First-principles data

Calculations on a surface Zr atom (bonded to 6 O; 1.8 Å below the adsorbate-free surface's top heavy atom) beside reacted Hf(NEt2)4 (turned into C16H41HfN4 (with H from the slab, on O)) on hydroxylated monoclinic ZrO2 (-111) facet with 4.5 μ-OH groups per nm² (coverage 0.56 per nm²) with HSE06 ΔSCF on r2SCAN+rVV10 geometries (remark: its lab check passed, but had no case like this; its calibration, in a metal, may not carry over; other products may be lower; less sure for a transition metal in a compound) yield a Zr 3d5/2 core ionization energy (relative to the vacuum level of the surface with no adsorbate, calibrated using one experimental peak) of 186.22 eV.